Simulation summary

Crystal; Space group; System; Method; Remark; Result
reaction Rh(CH2CHCHCH2)(Cp)* → Rh(CH2CHCCH2)(Cp)* + H* on Rh(111) precovered with 1.9 (Cp) per nm²; -; surface cell area 1.57 nm²; harmonic transition-state theory on rev-vdW-DF2; "this method missed its lab check on clean surfaces' barriers; an adsorbate's ring lies on the surface, and has nearly left its metal; an adsorbed state may be short-lived; DFT didn't follow the whole path; may be too fast, as any rise to the separated fragments isn't counted"; "log10 of the rate constant of the forward reaction in s⁻¹ at 200 °C 6.2; log10 of the rate constant of the forward reaction in s⁻¹ at 300 °C 7.2; log10 of the rate constant of the forward reaction in s⁻¹ at 400 °C 8.0"
reaction CuH* → Cu* + H* on Al/Cu-terminated θ-CuAl2(101); -; -; optB88-vdW//rev-vdW-DF2; this method puts whole depositions too far uphill; reaction energy relative to isolated adsorbed species, without coadsorbate interactions -0.15 eV
hafnium zirconate; P1̄; Hf-site Re, ordered alloy, chemical potentials referenced to the elemental phases; HSE; "a hybrid suits this metal reservoir poorly; not checked against measurements"; "defect formation energy of the -1 charge state for EF at the valence band edge 12.36 eV; defect formation energy of the -3 charge state for EF at the valence band edge 22.42 eV"
non-crystalline Ga-Zn oxide of metal composition Ga:Zn = 1:5; -; O atom (neighbours Zn at 1.88 Å (which has 4 O), Zn at 1.90 Å (4 O), Ga at 1.98 Å (5 O)), undefected host, quenched structure no. 6, broadening width 1 eV, energies corrected to reproduce the experimental peak in ZnO; r2SCAN with half a core hole; "not checked against measurements; a learned potential made the glass"; "O K-edge absorption cross section at the 1st of 4 peaks 0.83 Mb; O K-edge XAS intensity at the top of peak 2 of 4 (as a cross section) 1.23 Mb; maximum cross-section of the 3rd of 4 peaks in the O K-edge absorption spectrum 0.47 Mb; O K-edge NEXAFS peak height (absolute cross section, 4th of 4 peaks) 0.44 Mb"
the aqueous cleavage of the Si-Si bond of Si(OH)3-SiF3 (a cluster model of silicon) by HF; -; 3 further explicit waters, etchant at 1 mol/L, associative path; r2SCAN-D4/SMD//B3LYP-D4; this method missed its lab check; "Gibbs energy of activation at 25 °C taken as the largest increase from the reactants or any preceding minimum 43.1 kJ/mol; log10 of the Eyring rate constant per bond (s⁻¹) at 25 °C and 1 M etchant 5.2"
rutile germanium oxide; -; Ge-site Tc, charge -1, spin 1, about D2h symmetry, nucleus: O with 2 Ge at 1.84 Å and 1 Tc at 2.00 Å, 2.0 Å from the atom with the most spin, mean of 2 alike; r2SCAN on HSE06 geometries; -; "e²qQ/h for ¹⁷O 6.96 MHz; ∫(ρ↑ − ρ↓) dV over the atom's Voronoi cell 0.073 electrons"
As₂Se₃ in non-crystalline form; -; one triplet O2 molecule, at the migration bottleneck of one glass model, centred 1.57 Å from the nearest atom before gas insertion, tightest contact 2.91 Å from guest O to host As; r2SCAN+rVV10; "a learned potential made the glass; the search can miss sites where the gas takes an electron or reacts; one of the path's saddles is unconfirmed, so the barrier may be too low"; "length of the activated jump 3.3 Å; max net atomic shift over the hop (glass atoms only) 1.7 Å; barrier height of that single hop above the higher of its two minima, at coarser numerical settings 0.19 eV; diffusion barrier of that individual hop from its more stable site, with coarser settings 0.36 eV"
am-In₂O₃; -; "In atom (bonded to 4 O and 1 H; to 5 O without the defect; 2.13 Å from the defect) at two interstitial H from a split H2 (charge 0; as one H on metal and a hydroxyl; the metals nearest to either H are In at 1.9 Å, In at 2.1 Å, In at 2.6 Å, In at 2.6 Å and In at 3.1 Å)"; HSE06 on r2SCAN geometries; "such values missed their lab check, which had only other elements; a learned potential made the glass; includes a lasting rearrangement of the glass; the sign means little, as η is near 1"; ¹¹⁵In quadrupolar coupling constant C_Q 283 MHz
DB_In (back bonds to 2 P + 1 O) near the Al₂O₃/InP interface on the In-terminated (001) face of InP; -; 0.4 Å into the InP from interface 2, the lower cation-terminated (001) face of InP against Al2O3, total charge 0, reaction: In-H + H2O → In-OH + H2; r2SCAN + transition-state theory with a kT/h prefactor; "one path at one site in one model; an end point may not be fully relaxed; not checked against measurements"; "log10 of the backward rate constant in s⁻¹, including ZPE correction, at 125 °C -2.9; log10 of the backward rate constant in s⁻¹, including ZPE correction, at 400 °C 3.8"
a single Mn adatom on Al(111) under 1.5% of biaxial tension; -; -; transition-state theory on RPBE with r2SCAN+rVV10's prefactor; "not checked against measurements; only a scale, as the barrier is under 3 kT"; "jump rate per path along the easiest diffusion direction at 25 °C 5.2e+11 s⁻¹; jump rate per path along the easiest diffusion direction at 100 °C 7e+11 s⁻¹; jump rate per path along the easiest diffusion direction at 250 °C 9.9e+11 s⁻¹; jump rate per path along the easiest diffusion direction at 400 °C 1.2e+12 s⁻¹"
SiH₃SiHSiH₃ on tetragonal MoSi₂(112), Si-terminated, precovered with C₆H₆ (1.8 nm⁻²); -; surface cell area 1.65 nm²; optB88-vdW//rev-vdW-DF2; the same calculation in rev-vdW-DF2 missed its lab check on clean surfaces; formation energy with SiH₄(g) and H₂(g) as reference states -1.03 eV
θ-aluminium oxide; C2/m; Al-site Ga adjacent to Al-site Hf, charge 0, spin 1/2, on the Al site with 4 O at a mean 1.77 Å and the Al site with 6 O at a mean 1.93 Å, about C1 symmetry, nucleus: Al with 6 O at 1.83 to 2.00 Å, 3.06 Å from the atom with the most spin; DD-PBE0 on HSE06 geometries; "this charge is never the stable one; the isotropic part lacks core polarization"; "²⁷Al isotropic hyperfine coupling constant 46.4 MHz; b(²⁷Al) = (A∥ − A_iso)/2 1.53 MHz"
gaseous Cu(dmae)2⁻; -; singlet, rearranged, anion of: bis(2-dimethylaminoethoxo)copper; ωB97X-D3(BJ); -; "shortest copper–oxygen distance 1.857 Å; shortest copper–nitrogen distance 2.878 Å"
Al₃Ni₅; Cmmm; randomly placed Al vacancies, defect site fraction 6.2/100 overall, 17% on Al sites, spin-polarized with FM initial guess; LDA on PBEsol geometries; -; density of states at the Fermi level 0.38 states/(eV atom)
amorphous In-Ga-Zn oxide (In:Ga:Zn = 2:3:1); -; "O atom (bonded to 2 Ga and 1 Zn; 3.33 Å from the defect) at an O vacancy (charge 0; the missing O was bonded to 2 Ga and 1 Zn; nearest metals Ga at 1.5 Å, Zn at 1.8 Å, In at 2.5 Å, Ga at 3.0 Å and Zn at 3.2 Å)"; r²SCAN; "not checked against measurements; a learned potential made the glass; with the core hole its sign may differ"; "initial-state O 1s binding energy relative to the average for oxygen in the defect-free film 0.24 eV; ΔEB(O 1s, initial state) with respect to the same site in the defect-free cell 0.39 eV"
Co on Mo's site beside a vacancy of Se in free-standing monolayer 2H-MoSe2; -; -; r2SCAN+rVV10 + spin-orbit coupling; such values missed their lab check; "(1-/2-) CTL above the VBM 1.70 eV; (1-/2-) CTL below the CBM -0.24 eV; (-1/-2) charge transition level relative to the vacuum level -3.78 eV"
baddeleyite (zirconium oxide); -; Zr-site Si adjacent to Zr-site Y, charge 0, spin 1/2, about C1 symmetry, nucleus: Zr with 7 O at 2.03 to 2.28 Å, 4.24 Å from the atom with the most spin; PBEsol on HSE06 geometries; "a lower, rearranged state exists; the isotropic part is numerically unsure by about 3 MHz; the isotropic part lacks core polarization"; isotropic hyperfine parameter a for zirconium-91 -22.5 MHz
rocksalt magnesium monoxide; -; Mg-site Ni, charge +1, spin 1/2, about D4h symmetry, nucleus: Ni with 6 O at 1.94 to 2.13 Å, part of the defect and with the most spin; PBEsol on HSE06 geometries; "transition-metal guests' couplings missed their lab check; the orbital term is left out, and may be large"; b(⁶¹Ni) (A∥ = a_iso + 2b) -66.0 MHz
the reaction Mo((CH3)3CN)2(N(CH3)2)2* → Mo((CH3)3CN)2(CH3NCH2)(N(CH3)2)* + H* on Mo(110) precovered with 9.1 CO per nm²; -; 1.75 nm² cell; optB88-vdW//rev-vdW-DF2; "the same calculation in rev-vdW-DF2 missed its lab check on clean surfaces' barriers; any barrier to entering the layer is left out"; energy of the activated complex relative to the reactant in the gas phase -1.03 eV
a bilayer of PtSSe (Se-Pt-S from the bottom) on ZrS2 in AbC BcA stacking; -; sites lettered from the bottom, anions in capitals, strained to a common lattice; optB86b-vdW; not checked against measurements; "VB edge position relative to E_vac on the upper side -6.519 eV; conduction band edge with respect to the vacuum level above the slab -6.091 eV"
interstitial H in amorphous In-Sn oxide (In:Sn = 5:1); -; mean over sites; HISS; "a learned potential made the glass; not checked against measurements"; smallest single-jump barrier for the proton to move to another O, charge +1 0.70 eV
a-InGaZnO (In:Ga:Zn = 1:2:1); -; "O atom (bonded to 3 In and 1 Ga; to 2 In and 1 Ga without the defect; 2.92 Å from the defect) at an O vacancy holding two H (charge 0; as two H on metals; the missing O was bonded to 2 In, 1 Ga and 1 Zn; nearest metals Zn at 2.1 Å, In at 2.2 Å, Ga at 2.3 Å, In at 2.4 Å and In at 3.3 Å)"; HSE06 on r2SCAN geometries; "such values missed their lab check; a learned potential made the glass"; ¹⁷O quadrupole coupling constant (C_Q) -2.71 MHz
amorphous In-Ga oxide (In:Ga = 2:1); -; In atom (bonded to 5 O at 2.07 to 2.25 Å), defect-free, quenched sample 5; r²SCAN; "such values missed their lab check, which had only other elements; a learned potential made the glass"; "¹¹⁵In quadrupolar coupling constant C_Q 203 MHz; electric-field-gradient (EFG) asymmetry η 0.60"
hafnon (hafnium(IV) silicate); -; Si-site Al adjacent to a Si antisite on the Hf site, minimum-energy configuration at every charge state; r²SCAN; not checked against measurements; "ΔV_rel (q = -1, EF = EV) -3.1 Å^3; relaxation volume of the defect with charge -1, electron chemical potential at the CBM -7.0 Å^3; change in formation energy per unit tensile biaxial strain in the (001) plane for charge state -1 with the Fermi level at the valence band maximum 298 meV/%; dE_f/dε for uniaxial stress ∥ [100] (ε > 0 in tension, q = -1, EF = E_VBM, min. over orientations) 106 meV/%; upper limit over orientations of the formation energy vs. tensile strain slope, uniaxial stress along [100], charge -1, Fermi energy at the valence band edge 177 meV/%"
uncovered (0001) surface of the hexagonal phase of La₂O₃; -; ordered monolayer of the sulfonic acid C8H18O3S (R-SO3H → RSO3* + H*, R = octyl, H* on a surface anion), 4.99 × 10¹⁴ molecules/cm², 2 per cell; r2SCAN+rVV10 on rev-vdW-DF2 geometries; "not checked against measurements; includes a rearrangement of the surface"; average reaction energy per adsorbate (uncoated surface and gas as reference, negative = favourable) -2.81 eV
wurtzite ZnO(101̄0) bearing 11.9 F per nm² after fluorination; -; "Cl atom (in AlCl2; bonded to Al; Cl-Al 2.16 Å) of reacted AlCl3 (split into AlCl2 (on F and O) and Cl (on Zn)), surface coverage 0.75 nm⁻²"; r2SCAN ΔSCF on r2SCAN+rVV10 geometries; "its lab check passed, but had no case like this; the surface is metastable, as it has a lower form; other products may be lower"; Cl 2p3/2 core-level binding energy (CLBE, from the surface's pre-adsorption vacuum level, aligned to one measured peak) 205.54 eV
zincblende indium monophosphide; -; In-site As, total magnetization (μB): 0 for q = +2, 1 for q = +1; DD-r2SCAN; -; "mass-weighted structural difference ΔQ = (Σ mi ΔR_i²)^½ between charge states +2 and +1 1.87 amu^½ Å; largest single-atom relaxation between charge states +2 and +1 0.11 Å"
neutral Ge–Si bond hydrolysis in GeH₂(SiH₃)–SiH₃ (SiGe cluster model) in water; -; extra explicit H2O: 2, medium: pure water, mechanism: direct with no adduct; DLPNO-CCSD(T)/CBS//B3LYP-D4 plus ωB97M-V/SMD solvation; "this method missed its lab check; ωB97M-V's barriers for Ge and SiGe are far above those from measured etch rates"; "Gibbs energy of activation at 25 °C taken as the largest increase from the reactants or any preceding minimum 227.9 kJ/mol; log10 of the per-bond transition state theory rate in s⁻¹ at 25 °C in pure H2O -27.1"
niobium trialuminide; I4/mmm; Al-site Hf, energetically preferred site among the inequivalent ones; optB86b-vdW on r2SCAN geometries; not checked against measurements; solution energy of Hf relative to bulk Hf and bulk Al 0.84 eV
isolated slab with 6 metal-atom layers built from bulk P42/nmc Hf₀.₅Zr₀.₅O₂ in the (101) orientation; -; indexed on a 3.6 × 3.6 × 5.2 Å cell, Hf and Zr in alternate planes, with 2 H2O taken up on each face, doped with 2 Gd for Hf and 1 O vacancy per 45 Å² cell, dopants in the second cation layer at the face with the higher vacuum level before doping; r2SCAN on r2SCAN+rVV10 geometries; "the same calculation in r2SCAN+rVV10 missed its lab check; includes a lasting rearrangement of the host; includes a move of the O vacancy to the surface"; energy of segregation from the middle of the film (negative if exothermic) -0.147 eV per Gd
non-crystalline In-Zn oxide of metal composition In:Zn = 1:3; -; "Zn atom (bonded to 4 O; 3.85 Å from the defect) at an O vacancy (charge 0; the missing O was bonded to 2 In and 1 Zn; nearest metals In at 2.0 Å, In at 2.1 Å, Zn at 2.6 Å, Zn at 2.8 Å and Zn at 3.4 Å)"; LAK on r2SCAN geometries; "such values missed their lab check; a learned potential made the glass; it may ionize in a larger cell"; ⁶⁷Zn quadrupolar coupling constant C_Q -16.8 MHz
bare Ge(100) in the p(2×2) buckled-dimer reconstruction; -; "surface Ge atom (bonded to 3 Ge, and to Cl of the adsorbate; 0.5 Å below the adsorbate-free surface's top heavy atom; one of 2 alike) beside the adsorbed product of the step MoO2Cl* → MoO2* + Cl* (earlier: MoO2Cl2 dissociates at its bond to Cl), surface coverage 0.78 nm⁻²"; r2SCAN on r2SCAN+rVV10 geometries; the product may have lower forms; "ground-state q_Bader(Ge) 0.45 e; Q_Bader of Ge (final state, incl. core-hole charge) 0.20 e; initial-state ΔBE(Ge 3d5/2) range across like atoms (max − min) 0.12 eV"